Calculated properties

1. Rb₄CuSi₂O₇ (P-1), nitrogen at the oxygen position (site 3 of 4), on 1 of 14 sublattice sites: r²SCAN+D4 computed largest energy gap near the Fermi level 1.357 eV, computed HOMO-LUMO gap 1.357 eV
2. Cd₃ZnSSe₃ (P3m1): GW (G₀W₀@r²SCAN) computed largest energy gap near the Fermi level 1.593 eV, computed HOMO-LUMO gap 1.593 eV
3. TbHg (Pm-3m): PBEsol+SOC net magnetization 2.90 Bohr magnetons per atom
4. SrAu₂AgZn₂ (P-3m1), (10-10) surface, film 3.9 angstroms in thickness: optB88-vdW workfunction 4.39 eV
5. Ga₆P₄SbAs (C222), neutral phosphorus-on-gallium antisite (next to 4 P), pure-element reservoirs, 48-atom supercell: PET-OMAD-S (machine-learned potential) E_f 2.06 eV
6. ZrAuCu₂Ni₂ (Imm2): GGA-PBEsol excess enthalpy over a mechanical mixture of F-43m ZrAuCu₄ and F-43m ZrAuNi₄ 5.487 meV per atom
7. Sr2CaV2O7 (Amm2): PET-OMAD-S (machine-learned potential) volume 11.8 Å³/atom
8. CaCo₂Sb₂ (I4/mmm): PBEsol+DMFT maximum PM-phase persistent d-shell moment 0.468 Bohr magnetons, largest instantaneous d-shell magnetic moment 1.411 Bohr magnetons, mass enhancement m*/m 1.837